DFT-PBE gives the (110) face of tetragonal CrNbO4 (chromium orthoniobate) (I41md) (7.0 Å thick film) a total magnetic moment per atom of 0.50 Bohr magnetons per atom.
DFT-r2SCAN predicts that the (10-10) surface of Mo3CrN4 (P-3m1) (7.4 Å film) (remark: doubtful) has a calculated Eg of 0.00 eV.
DFT-PBE predicts that the (11-20) face of 1T-nickel ditelluride (7.7 Å thick film) has a surface energy of 0.53 J m⁻².
PET-MAD-S 1.6 (machine-learned potential) gives monoclinic Ag2CdSn (P21/m) a lowest optical phonon frequency at Γ (imaginary shown as negative) of 41.26 cm-1.
DFT-PBE predicts that orthorhombic Al2GaP2As (Imm2) has a calculated minimum vertical band gap of 1.607 eV.
Measurements on ZnSe (F-43m) find a surface energy of 0.6 J/m² ((110) face, fracture energy, fracture experiments). DFT-PBE gives the (10-10) face of wurtzite zinc monoselenide (P63mc) (7.0 Å thick film) a surface energy of 0.27 J m⁻².
DFT-PBEsol predicts that cubic VMn2Si (Fm-3m) has a lattice parameter a of 5.600 Å, a volumetric mass density of 7.146 g/cc, an average nearest-neighbor distance of 2.425 Å and a smallest interatomic separation of 2.425 Å.
Measurements on Rb2S (Fm-3m) find a formation enthalpy of -83.2 kcal/mol (298 K). PET-OMat-S (machine-learned potential) gives antifluorite Rb2S (Fm-3m) an E_f of -1.01 eV per atom.
rVV10 predicts that a neutral Sn vacancy in SnGe3S2Se2 (Pm) (32-atom cell) has a calculated largest Eg near the Fermi energy of 0.780 eV and a calculated occupied-unoccupied gap of 0.000 eV.
MS2 predicts that V_{O}⁰ in trigonal Ga2CO (P3m1) (36-site supercell) has a density of electronic states g(E) within roughly 0.4 eV on either side of the Fermi level of 0.163 states/eV per atom.
DFT (LDA) gives the (100) face of orthorhombic ordered Ta0.5Nb0.5N (Imm2) (7.2 Å thick film) (remark: doubtful: it includes the strain energy of another functional's geometry) a surface energy of 4.00 J m⁻².
DFT-PBEsol gives the (010) face of monoclinic YSc2AlN4 (Cm) (4.7 Å thick film) an average nearest-neighbor distance of 2.044 Å, a slab thickness between the outermost nuclei of 3.326 Å and a smallest interatomic separation of 1.832 Å.
DFT-HSE06 gives the (010) face of orthorhombic Al5PAs3Sb (Imm2) (4.1 Å thick film) an electron affinity (EA) of 3.44 eV.
DFT-PBEsol gives Ni_{In}⁰ (6-fold site) in Ni3In2S2 shandite (28-site supercell) a density of electronic states g(E) within roughly 0.4 eV on either side of the Fermi level of 0.600 states/eV per atom, a degree of spin polarisation around EF of -18.25 %, a total magnetic moment per cell of 0.724 μB and a maximum site-projected spin moment of 0.806 μB.
LAK predicts that the (110) face of tetragonal Pb3S2Se (I4/mmm) (9.0 Å thick film) has an electron affinity (EA) of 3.20 eV.
DFT-r2SCAN predicts that the (110) face of rock-salt zirconium(III) nitride (Fm-3m) (4.8 Å thick film) has a surface energy of 2.93 J m⁻².